Simulation summary

With hybrid DFT (HSE06), we obtain for rhombohedral Sb2Te3 in R-3m a theoretical minimum direct band gap of 0.48 eV. With hybrid DFT (HSE06), we obtain for Ho5O5Br3Cl2 in P4/n (remark: 4f levels left out) a theoretical minimum direct band gap of 5.91 eV. With hybrid DFT (HSE06), we obtain for (PF3)(P2O2F4) in P1 a theoretical minimum direct band gap of 6.90 eV. With hybrid DFT (HSE06), we obtain for NaNO$_3$ in Cmcm, #63 a theoretical minimum direct band gap of 5.16 eV.